First-principles data

With PET-MAD-S 1.6 (machine-learned potential), we obtain for a (100)-oriented surface of Ga₃P₂As (I4̄m2, #119) (film 5.8 angstroms in thickness) a γ_surf of 0.85 J/m².